Simulation summary

reaction Ni(CO)3* → Ni(CO)2* + CO* on Al/Ni-terminated NiAl(110) precovered with 5.3 Al(CH3) per nm², cell cross-section 0.94 nm^2 by harmonic transition-state theory on rev-vdW-DF2 (remark: this method missed its lab check on clean surfaces' barriers; the barrier may be too low, as DFT didn't follow the whole path) → 200 °C forward rate constant, log10(k/s⁻¹) 9.9, 300 °C forward rate constant, log10(k/s⁻¹) 10.5, 400 °C forward rate constant, log10(k/s⁻¹) 10.9, base-10 logarithm of the per-site reverse rate constant in s⁻¹ at 300 °C and unit coverages 3.1
a-Si4O5N2, reaction Si-N + H2O → Si-OH + H-N of one molecule with one Si-N bond, at one 1.84 Å bond picked for a low transition state and for a low product, with the attacked Si bonded to 3 O and 1 N, and the leaving N to 3 Si at angles of 110° and 142° to the bond, with the molecule beside it, before it reacts by r2SCAN+rVV10 (remark: a learned potential made the glass) → Bader charge on the attacked Si atom 3.22 e, Bader charge on the leaving N atom -2.25 e, AIM charge on the oxygen atom from the reactant molecule -1.39 e, partial charge (Bader) on the transferred H 0.68 e
tetragonal barium metatitanate, Sb incorporated on the Ti sublattice by DD-RSH-CAM (remark: the perfect host is probably unstable at 0 K; this method missed its lab check) → transition level ε(+/0) measured from the VBM 3.39 eV, donor ionization energy (+/0) 0.97 eV, acceptor ionization energy (0/-) 4.06 eV, transition level ε(0/-) measured down from the CBM 0.29 eV
RhOCl → RhO + Cl (gas phase) by CCSD(T)//ωB97X-D3(BJ) (remark: not checked against measurements; some of this molecule's thresholds have a large triples correction) → bond dissociation energy at 0 K 3.31 eV
amorphous Si3N4 with 4.3 NH2 and 4.3 NH per nm², reaction N-H* + Ru(EtCp)(NC4H4) → N-Ru(EtCp)* + pyrrole (Ru(EtCp)(NC4H4) = (ethylcyclopentadienyl)(pyrrolyl)ruthenium) at a full inhibitor layer of acetic acid (bound by AcOH + NH2* → C2H3O2* + NH3; 4.3 per nm²), 1.16 nm² cell by r2SCAN+rVV10 (remark: one patch of a glass that a learned potential made; the slab has a lower form) → shorter of the two reacting H-N distances at the TS 1.26 Å, longer forming-or-breaking H-N distance at the TS 1.33 Å, shorter of the two reacting Ru-N distances at the TS 2.19 Å, longer forming-or-breaking Ru-N distance at the TS 2.33 Å, reacting ruthenium–carbon distance at the transition state, shortest of 4 2.40 Å, longest of the 4 reacting Ru–C distances at the transition state 3.80 Å
a-Al2O3 with OH coverage of 7.2 nm⁻², S atom (bonded to O of the surface; accepting 2 H bonds from O) of adsorbed atomic S, adsorbed at an areal density of 0.90/nm² by r2SCAN on r2SCAN+rVV10 geometries (remark: one small patch, and a learned potential made the glass; the surface is metastable, as it has a lower form; at best metastable, as a reacted form is lower) → Q_Bader of S (ground state) -0.18 e
coherent epitaxial film of In0.5Ga0.5P on the (001) surface of GaAs, Ga atom (bonded to 4 As at 2.45 Å; 9.2 Å into the GaAs from the interface) in a stack by r2SCAN ΔSCF on HSE06 geometries (remark: atoms' shifts narrowly missed their lab check; one small model of the interface; the alloy is an ordered stand-in) → EB − ⟨EB⟩ for Ga 2p (average taken inside the GaAs) 0.00 eV
the aqueous cleavage of the Si-N bond of Si(OH)3-NH2 (a cluster model of silicon nitride) by OH⁻, 1 further explicit water, etchant at 1 mol/L, associative path by ωB97M-V/SMD//B3LYP-D4 (remark: this method missed its lab check; the change with temperature is unreliable; with so few waters the separated reactants lie too high, so the etchant seems too reactive; ωB97M-V's Si-N barriers are far below those from measured etch rates) → Gibbs energy of activation at 80 °C taken as the largest increase from the reactants or any preceding minimum 47.5 kJ mol⁻¹, log10(k_Eyring/s⁻¹) per bond at 80 °C with 1 mol/L etchant 5.8
O vacancy with 2 neighboring O replaced by 2 N, near the a-HfO2/a-In2O3 interface, 2.4 angstroms inside the In2O3 (amorphous) from interface 1 by r2SCAN (remark: one site in one model; the glass itself may hold the carrier; the same calculation in HSE06 missed its lab check) → trap energy ET − EV for the +3/+1 transition, with respect to the a-In2O3 valence band 0.54 eV
AlCl3 adsorbed on the clean m-HfO2(001) surface, molecular adsorption, coverage 0.95 nm⁻² by RPA@PBEsol//r2SCAN+rVV10 (remark: not checked against measurements; counts from the monomer, though the vapour can be largely dimers; the surface is metastable, as it has a lower form; at best metastable, as a reacted form is lower in r2SCAN+rVV10) → Ead (negative values indicate attraction to the surface) -3.38 eV
gaseous CFClI, name: chlorofluoroiodomethyl radical by ωB97M-V//ωB97X-D3(BJ) → r_rms (ionized orbital, vertical ionization) 1.7 Å
dissociation of adsorbed MoO into adsorbed Mo and O on Si-terminated Mo5Si3(110) by rev-vdW-DF2 (remark: this method missed its lab check; the saddle has no imaginary mode on a rigid slab) → forward barrier Ea,fwd, referenced to the adsorbed reactant 0.72 eV
N on O's site in amorphous In-Ga-Zn oxide (In:Ga:Zn = 2:2:1), charge 0, with N bonded to In at 2.10 Å, In at 2.15 Å, In at 2.19 Å by r2SCAN (remark: a learned potential made the glass) → AIM charge q(N) of that atom -1.13 e
GeO2/Ge(001) stack (structure 2), Ge atom (bonded to 3 O at 1.72 to 1.95 Å and 1 Ge at 2.44 Å; 0.0 Å from the defect's centre; 0.2 Å into the amorphous GeO2 from the interface) at a Ge dangling bond (backed by two O and one Ge) (charge +1; 0.2 Å into the amorphous GeO2 from the interface) in a stack by r2SCAN ΔSCF on HSE06 geometries (remark: atoms' shifts narrowly missed their lab check; one small model of the interface; includes this model's interface dipole) → binding-energy shift of the Ge 2p photoemission line from its mean position in the defect-free Ge interior 1.84 eV
amorphous 5:1:6 indium-gallium-zinc oxide, O atom (bonded to 1 Ga and 3 Zn; 2.92 Å from the defect) at interstitial H (charge +1; as a hydroxyl; nearest metals Zn at 2.6 Å, Zn at 2.6 Å, In at 2.6 Å, Zn at 2.8 Å and Zn at 2.8 Å) by r2SCAN (remark: such values missed their lab check; a learned potential made the glass; includes a lasting rearrangement of the glass) → ¹⁷O NMR quadrupolar coupling parameter C_Q -2.73 MHz, quadrupolar asymmetry 0.51
Si–Si bond rupture in aqueous medium with HF2⁻ as the etching species (silicon represented by the cluster Si(SiH3)2(OH)–SiH3), associative pathway, 4 additional explicit waters, etchant concentration 1 mol/L by r2SCAN-D4/SMD//B3LYP-D4 (remark: this method missed its lab check; no saddle was found, so a constrained structure stands in for it) → ΔG_TS2 (Si-Si breaking, T = 25 °C, relative to the free reactants) 72.0 kJ mol⁻¹
5-layer stack of MoS2 in AbA BcB CaC AcA CbC stacking, atomic planes listed from the bottom, A/B/C for anions and a/b/c for cations by LDA (remark: not checked against measurements) → in-plane lattice parameter a constrained to the monolayer value 3.120 Å, change in electrostatic potential from the bottom vacuum to the top vacuum -250.4 mV, out-of-plane dipole moment per unit area P_2D (positive upward) -2.217 pC/m
substitutional Si atom occupying the Hf site at the (011) wall between head-to-tail 90° domains in polar orthorhombic HfO2 (Pca21), twinning by the b/c axis swap (a,c,b), defect in charge state 0 located at (0, 0, 0) in the cell of the nonpolar parent structure, one per 74 Å² of twin wall by LDA on r2SCAN+rVV10 geometries (remark: not checked against measurements; the wall slides freely from some places) → defect–domain-wall binding energy (positive = attractive) 0.547 eV
the gas-phase ion-pair formation e⁻ + TiI2 → TiI⁺ + I⁻ + e⁻ by r2SCAN-D4//ωB97X-D3(BJ) (remark: not checked against measurements) → minimum energy thermochemically required for the reaction at 0 K 7.46 eV
bond scission in adsorbed SiCl3OC(CH3)(CHC(CH3)(O)) yielding the adsorbates SiCl2OC(CH3)(CHC(CH3)(O)) and Cl on the Si-terminated (011) facet of IrSi (cell edges b < a < c) by RPBE//rev-vdW-DF2 (remark: a lower, chelated state may have been missed) → forward barrier Ea,fwd, referenced to the adsorbed reactant 0.97 eV
surface step Mo(CH3)I3* + H* → MoI3* + CH4* on the (110) face of molybdenum by harmonic transition-state theory on optB88-vdW//rev-vdW-DF2 (remark: the same calculation in rev-vdW-DF2 missed its lab check on barriers; a bond is so stretched that an adsorbate may be little more than its pieces; the path may rise further; only an estimate, as no saddle converged) → base-10 logarithm of the per-site reverse rate constant in s⁻¹ at 300 °C and unit coverages 4.2
gas-phase dissociative ionization e⁻ + AlMe(nPr) → Al(nPr) + CH3⁺ + 2 e⁻ by CCSD(T)//ωB97X-D3(BJ) (remark: not checked against measurements) → minimum energy thermochemically required for the reaction at 0 K 11.67 eV
amorphous 10:1:1 indium-gallium-zinc oxide, O atom (bonded to 4 In at 2.18 to 2.26 Å), quenched sample no. 2, free of defects by r2SCAN (remark: such values missed their lab check; a learned potential made the glass) → ¹⁷O NMR quadrupolar coupling parameter C_Q 3.07 MHz, quadrupolar asymmetry 0.40
amorphous SiO2 with 4.1×10¹⁴ OH/cm², dicarbonyl(cyclopentadienyl)(ethyl)ruthenium adsorbed, simulation cell cross-section 1.45 nm² by r2SCAN+rVV10 (remark: one patch of a glass that a learned potential made; the slab has a lower form) → closest approach of the molecule's O to any surface H atom 1.78 Å, sum of the Bader net atomic charges over the adsorbed molecule 0.03 e
clean C54-TiSi2(001), reaction MoCl5 → MoCl4* + Cl* at a full inhibitor layer of trimethoxy(propyl)silane (bound by Si(nPr)(OMe)3 → SiC5H13O2* + CH3O*; 1.3 per nm²), less one molecule per cell,, surface cell area 1.57 nm², p = 10 Pa by transition-state theory on optB88-vdW//r2SCAN+rVV10 (remark: not checked against measurements; from a constrained structure, not a true saddle; the slab has a lower form; with estimated vibrations) → Arrhenius activation energy referenced to the adsorbed state at 400 °C 0.17 eV, log k (base 10, k in s⁻¹) for the surface reaction from the adsorbed state at 400 °C 12.0, log10 of the backward rate constant (s⁻¹) at 400 °C 9.1, log10(forward TOF / s⁻¹) at 400 °C, without the back reaction 4.1
gaseous GaH2(NEtMe) by PBE0-D3(BJ) → dipole moment of the molecule, μ 0.78 D, energy of the highest occupied molecular orbital -6.33 eV, theoretical ΔE_HOMO-LUMO 5.43 eV, zero point energy 326.2 kJ mol⁻¹, entropy at 298 K and standard pressure 364 J/(mol K), harmonic vibrational frequency of the most intense IR band 2008 cm-1
[Fe(C2H3O2)(H2O)5]+ in water, octahedral, quintet, ligand bound by 1 carboxyl O; ligand, in any protonation state: acetate by ωB97M-V/SMD//B3LYP-D4 with no outer waters → IAO net charge q(Fe) 1.43 e, intrinsic atomic orbital charge on the acetate ligand -0.74 e, mean IAO partial charge on the H₂O ligands 0.06 e, net atomic charge of the most positive H from IAO population analysis 0.433 e, electron spin population at the iron centre 3.79
amorphous AlF3, ligand transfer F* + SiCl2(CH3)2 → Cl* + SiFCl(CH3)2, which hands Cl to a top Al atom (originally bonded to 5 F), 1.39 nm² cell by ωB97M-V//r2SCAN+rVV10 (remark: not checked against measurements; one site of one small amorphous model) → energy of adsorption before the reaction step (negative if bound) -1.10 eV, reaction energy from the separated reactants to the separated products -0.16 eV, energy of reaction from the isolated reactants to the adsorbed products, without desorption -0.60 eV, ΔE_des of the gaseous product 0.44 eV
Sn(NMe2)4 adsorbed on amorphous InGaZnO4 with 6.9 OH per nm², coverage 0.86 per nm², intact by r2SCAN+rVV10 (remark: not checked against measurements; one small patch, and a learned potential made the glass; the surface is metastable, as it has a lower form; at best metastable, as a reacted form is lower in r2SCAN+rVV10) → Ead (negative values indicate attraction to the surface) -2.52 eV
amorphous Ga2O3, O atom (bonded to 3 Ga; to 4 Ga without the defect; 3.63 Å from the defect) at interstitial H (charge +1; as a hydroxyl; nearest metals Ga at 2.4 Å, Ga at 2.5 Å, Ga at 3.0 Å, Ga at 3.3 Å and Ga at 3.4 Å) by r2SCAN (remark: such values missed their lab check; a learned potential made the glass) → ¹⁷O NMR quadrupolar coupling parameter C_Q 3.12 MHz, quadrupolar asymmetry 0.64
gas-phase dissociation GeMe(OH) → Ge(OH) + CH3 by r2SCAN-D4//ωB97X-D3(BJ) (remark: not checked against measurements) → bond dissociation energy at 0 K 2.60 eV
gadolinium-doped wurtzite GaN (16.7% of cation sites), (0001) film, -2% biaxial strain, Ga40Gd8N48 SQS cell, homogeneous polarization switching via the h-BN-like structure by r2SCAN+rVV10 (remark: 4f levels left out) → transition-state volume per cation 25.39 Å³, c/a ratio at the transition state 1.749, theoretical band gap (at the transition state) 1.84 eV